When an extra Mo atom in amorphous MgAl2O4 (charge +3, mean over cells) is calculated with DFT (r2SCAN) (remark: not checked against measurements; a learned potential made the glass), the energy barrier to migrate 10 Å from the most stable site is 3.29 eV.
When a single Sn impurity in hydrogenated a-SiC with 42% H (charge state 0, averaged over cells) is calculated with DD-PBE0 on r2SCAN geometries (remark: not checked against measurements; the glass is a bond-switching model; a lower path may be missing), the energy barrier to migrate 10 Å from the most stable site is 2.84 eV.
When lanthanum interstitial in amorphous HfSiO4 (charge state +3, averaged over cells) is calculated with DFT (r2SCAN) (remark: not checked against measurements; a learned potential made the glass; a lower path may be missing; the glass settles at the lowest site, which raises the barrier), the energy barrier to migrate 10 Å from the most stable site is 3.29 eV.
We ran DD-PBE0 on r2SCAN geometries on cobalt interstitial in amorphous Al2SiO5 (charge state +2, averaged over cells) (remark: not checked against measurements; a learned potential made the glass) and found that its energy barrier to migrate 10 Å from the most stable site is 2.49 eV.
When magnesium interstitial in amorphous La2Si2O7 (charge state +2, averaged over cells) is calculated with r2SCAN+rVV10 on r2SCAN geometries (remark: not checked against measurements; a learned potential made the glass; a lower path may be missing; the glass settles at the lowest site, which raises the barrier), the energy barrier to migrate 10 Å from the most stable site is 2.83 eV.
We ran HSE06 on r2SCAN geometries on iridium interstitial in amorphous Zn2SiO4 (charge state 0, averaged over cells) (remark: not checked against measurements; a learned potential made the glass; charge or spin leaves the guest in some cells; an electronic state is unsure) and found that its energy barrier to migrate 10 Å from the most stable site is 2.51 eV.
We ran PBEsol on r2SCAN geometries on cobalt interstitial in amorphous LaAlO3 (charge state 0, averaged over cells) (remark: not checked against measurements; a learned potential made the glass) and found that its energy barrier to migrate 10 Å from the most stable site is 1.34 eV.
When ruthenium interstitial in amorphous CaMgSi2O6 (charge state 0, averaged over cells) is calculated with HSE06 on r2SCAN geometries (remark: not checked against measurements; a learned potential made the glass), the energy barrier to migrate 10 Å from the most stable site is 2.46 eV.
When platinum interstitial in amorphous Al2O3 (charge state 0, averaged over cells) is calculated with HSE06 on r2SCAN geometries (remark: not checked against measurements; a learned potential made the glass), the energy barrier to migrate 10 Å from the most stable site is 3.19 eV.
We ran r2SCAN+rVV10 on r2SCAN geometries on rhodium interstitial in amorphous GeO2 (charge state 0, averaged over cells) (remark: not checked against measurements; a learned potential made the glass) and found that its energy barrier to migrate 10 Å from the most stable site is 1.65 eV.
We ran DD-PBE0 on r2SCAN geometries on Ag interstitial in amorphous SiOCN with an H content of 11% (charge state 0, averaged over cells) (remark: not checked against measurements; the glass is a bond-switching model) and found that its energy barrier to migrate 10 Å from the most stable site is 1.15 eV.
We ran DD-PBE0 on r2SCAN geometries on molybdenum interstitial in amorphous Zr2Al2O7 (charge state +3, averaged over cells) (remark: not checked against measurements; a learned potential made the glass; a lower path may be missing) and found that its energy barrier to migrate 10 Å from the most stable site is 4.86 eV.
We ran r2SCAN+rVV10 on r2SCAN geometries on aluminum interstitial in amorphous Ta2O5 (charge state +3, averaged over cells) (remark: not checked against measurements; a learned potential made the glass) and found that its energy barrier to migrate 10 Å from the most stable site is 2.49 eV.
We ran r2SCAN+rVV10 on r2SCAN geometries on an extra Ge atom in hydrogenated amorphous silicon carbide (SiC:H) with 42% H (charge 0, mean over cells) (remark: not checked against measurements; the glass is a bond-switching model; an electronic state is unsure) and found that its energy barrier to migrate 10 Å from the most stable site is 3.30 eV.
We ran r2SCAN+rVV10 on r2SCAN geometries on an added gallium atom in amorphous SiO2 of low density (charge state +1, averaged over cells) (remark: not checked against measurements; the glass is a bond-switching model) and found that its energy barrier to migrate 10 Å from the most stable site is 0.37 eV.
When an interstitial Mo atom in hydrogenated amorphous carbon (a-C:H) containing 36 at.% H (charge state 0, averaged over cells) is calculated with DFT (r2SCAN) (remark: not checked against measurements; the glass is a bond-switching model; an electronic state is unsure; may be too low, as a lower state was found), the energy barrier to migrate 10 Å from the most stable site is 3.87 eV.